crystal	symmetry	functional	result
GaZr2Te	No. 63	r2SCAN+rVV10	mean Bader atomic volume of zirconium 17.2 Å³; mean Bader atomic volume of gallium 20.5 Å³; mean Bader atomic volume of tellurium 33.8 Å³
C17H12BrFN2O2	No. 2	r2SCAN+rVV10	mean Bader atomic volume of carbon 9.8 Å³; mean Bader atomic volume of hydrogen 6.2 Å³; mean Bader atomic volume of oxygen 17.7 Å³; mean Bader atomic volume of nitrogen 12.2 Å³; mean Bader atomic volume of bromine 36.7 Å³; mean Bader atomic volume of fluorine 16.6 Å³
La2CaI6	No. 12	r2SCAN+rVV10	mean Bader atomic volume of calcium 14.4 Å³; mean Bader atomic volume of lanthanum 26.6 Å³; mean Bader atomic volume of iodine 49.8 Å³
Co2CdTlCl8	No. 2	r2SCAN+U+rVV10	mean Bader atomic volume of thallium 31.8 Å³; mean Bader atomic volume of cadmium 15.7 Å³; mean Bader atomic volume of cobalt 12.0 Å³; mean Bader atomic volume of chlorine 28.3 Å³